With PET-OMAD-S (machine-learned potential), we obtain for Hf_Ca in trigonal BaCaGa2Pt2 (P-3m1, No. 164) (1 in 4) a substitution energy of -0.20 eV. With r2SCAN+rVV10, we obtain for Cd substituting for Nb in LiNbO2 (P63/mmc) (1 in 8) a substitution energy of 6.19 eV. With PET-OMat-S (machine-learned potential), we obtain for Al_Si in orthorhombic ordered Sn0.5Si0.5O2 (Cmmm, No. 65) (1 in 4) a substitution energy of 0.46 eV. With DFT (PBEsol), we obtain for B_C in hexagonal C2PtTi3 (P63/mmc, No. 194) (1 in 16) a substitution energy of 1.26 eV.